La2NCl3 (Ibam) was studied in HSE, where its calculated E_gap equals 4.47 eV.